At the HSE06 hybrid DFT level, interstitial H in Nb2SiTe4 (P21/c) shows a (0/1+) thermodynamic transition level above the valence band edge of 0.14 eV and a (0/1+) thermodynamic transition level below the conduction band edge of 0.23 eV.
According to r2SCAN with HSE06 band edges, a N<sub>i</sub> center in monoclinic Ca<sub>4</sub>GeN<sub>4</sub> (P2<sub>1</sub>/c) (remark: further charges may be stable) has a (2+/3+) thermodynamic transition level above the valence band edge of 0.03 eV, a (2+/3+) thermodynamic transition level below the conduction band edge of 2.43 eV and a (1+/2+) thermodynamic transition level above the valence band edge of 0.51 eV.
According to r2SCAN with HSE06 band edges, a Vac<sub>O</sub> center in monoclinic O<sub>7</sub>Sr<sub>2</sub>V<sub>2</sub> (C2/m) (on the 2c site with fractional coordinates (0, 0, 0.5)) (remark: further charges may be stable) has a (1+/2+) thermodynamic transition level above the valence band edge of 3.24 eV and a (1+/2+) thermodynamic transition level below the conduction band edge of 1.65 eV.
According to HSE06 hybrid DFT, Sr on La's site next to Sr on La's site in rhombohedral LaAlO3 (R-3c) (remark: the host may rearrange around Sr_La–Sr_La(+2); the host may rearrange around Sr_La–Sr_La(+1)) has a (1+/2+) thermodynamic transition level above the valence band edge of 0.01 eV and a (1+/2+) thermodynamic transition level below the conduction band edge of 5.45 eV.